First-principles data

At the PBEsol on r2SCAN+rVV10 geometries level, (Ga, Ta) co-doped rutile TiO$_{2}$ with 4 Ga and 4 Ta on Ti sites in 8 formula units (stress-free P$\bar{4}$21m cell, most stable ordering found, in the frame of the ideal rutile cell with a ≤ b) (remark: not checked against measurements) shows a mean Born effective charge of O along a of -2.61 e, a mean Born effective charge of O along b of -2.61 e and a mean Born effective charge of O along c of -2.80 e.
At the HSE06 on r2SCAN geometries level, an In atom (bonded to 6 O at 2.09 to 2.52 Å) in amorphous InGaZnO$_{4}$ cooled from the melt at 3 K/ps (sample 4, generated by quenching, no defect introduced) (remark: such values missed their lab check, which had only other elements; a learned potential made the glass) shows a quadrupole coupling C_Q of ¹¹⁵In of -271 MHz.
According to LDA on rescaled PBEsol geometries, the open step along [11-2] on the N-ended (111) surface of TiN (space group Fm-3m) (unreconstructed, one layer high, from the vicinal (153) surface with terraces 4.5 Å wide, second lowest-energy edge termination in PBEsol at midway chemical potentials, whose least coordinated atom is N with 2 neighbours, stoichiometric) (remark: such dipoles came out smaller than the few measured ones) has a step dipole moment per period (positive if it lowers the work function) of 0.764 D.
At the harmonic transition-state theory on r2SCAN+rVV10//rev-vdW-DF2 level, the surface reaction CCCHO(ads) + O(ads) → CCCO(ads) + OH(ads) on Cu(111) (remark: the same calculation in rev-vdW-DF2 missed its lab check on barriers) shows a log10 of the forward rate constant in s⁻¹ (200 °C, per site at unit coverages) of 2.9, a log10 of the forward rate constant in s⁻¹ (300 °C, per site at unit coverages) of 4.7, a log10 of the forward rate constant in s⁻¹ (400 °C, per site at unit coverages) of 5.9 and a log10 of the backward rate constant in s⁻¹ (300 °C, per site at unit coverages) of 3.0.